DFT results

missing O atom with H added, near the boundary of amorphous SiO2 on amorphous InGaZnO4 (model 2), 0.5 Å from interface 2 on the amorphous InGaZnO4 side
functional: hybrid DFT (HSE06)
remark: one site in one model; the defect moves or rebonds away from this site; a lower structure may be missing; the passivant doesn't stay bonded at the defect; includes a wider rearrangement of the stack; not checked against measurements
binding energy (positive if bound) relative to interstitial H 5.0 Å into the amorphous SiO2, Fermi level at the VBM of amorphous InGaZnO4: 0.36 eV